DFT results

1. the reaction Ru(C6H6)(tmm)* → Ru(CH2C(CH)CH2)(C6H6)* + H* on Ru(0001) precovered with 10.1 H per nm², 1.59 nm² cell, tmm: trimethylenemethane: optB88-vdW//rev-vdW-DF2 (remark: the same calculation in rev-vdW-DF2 missed its lab check on clean surfaces' barriers; the search may have missed a lower arrangement of the layer) activation energy from the adsorbed reactant 0.61 eV, transition-state energy relative to that on the clean surface, both referenced to the gas phase 0.20 eV